Computed values

Compound & Method & Result \\
\hline
Al recoil in GaAs under +1.5% strain & VASP (LDA) & displacement threshold 7.46 eV; energy of the Frenkel pair 4.06 eV; barrier against return 0.405 eV; pair's relaxation volume -2.34 Å³ \\
In knocked out of GaP at +2% strain & PBEsol Born-Oppenheimer dynamics & displacement threshold 9.57 eV \\